Computed values

crystal	symmetry	system	theory	remark	result
3R-CuInO2	-	Nb at the In position, 25% Nb-doped	AM05	doubtful: the moment doesn't fit the electron count, so bands are partly filled on this k-mesh	net spin magnetic moment per cell 1.345 μB; maximum local spin moment 1.010 μB
Ba5B4O10F2	C2/c	Ge at the B position (site 2 of 2), 1 in every 8 substituted	DFT-r2SCAN	-	net spin magnetic moment per cell 1 μB; maximum local spin moment 0.150 μB
CsKNa2Te2	P4mm	neutral missing Cs atom, 24-atom supercell	DFT-HSE06	doubtful	net spin magnetic moment per cell 1 μB
SnWO5	C2	In at the Sn position, 1 in every 4 substituted	DFT-r2SCAN	-	net spin magnetic moment per cell 0.999 μB; maximum local spin moment 0.727 μB
LiRaFeF6	P312	neutral missing F atom, 27-atom supercell	DFT-r2SCAN	-	net spin magnetic moment per cell 14 μB; maximum local spin moment 4.089 μB
AgCuF6	R-3	Au substituting for Cu, 1 in 4	r2SCAN+rVV10	-	net spin magnetic moment per cell 2 μB; maximum local spin moment 1.048 μB
RhCo2Ni3Al6	Amm2	Pd substituting for Co (site 2 of 2), 1 in 4	DFT (LDA)	doubtful	net spin magnetic moment per cell 0.669 μB
Al5NP4	I-4	neutral missing Al atom (next to 1 N), 30-atom supercell	LAK	-	net spin magnetic moment per cell 1 μB; maximum local spin moment 0.244 μB
MnCl2Br2	P-1	neutral missing Cl atom, 30-atom supercell	CAM-B3LYP	-	net spin magnetic moment per cell 19 μB; maximum local spin moment 3.946 μB
ScBiS3	P21/m	Sb at the S position (next to 3 Bi), 1 in every 24 substituted	DFT (LDA)	-	net spin magnetic moment per cell 1 μB; maximum local spin moment 0.683 μB
AgNCO	R-3	B at the N position, 1 in every 12 substituted	SCAN+rVV10	-	net spin magnetic moment per cell 2 μB; maximum local spin moment 0.652 μB
Ba2ZrTiN4	P4mm	neutral Zr-on-Ba antisite (14-fold site), 32-atom supercell	DFT-r2SCAN	doubtful: the moment doesn't fit the electron count, so bands are partly filled on this k-mesh	net spin magnetic moment per cell 0.533 μB; maximum local spin moment 0.072 μB